According to PBEsol, the V-Pd compound VPd3 (#194) has a formation energy of -0.26 eV per atom. At the MS-PBEl level, zirconium aluminum silicide (ZrAl2Si) (#139) shows a formation energy of -0.45 eV per atom.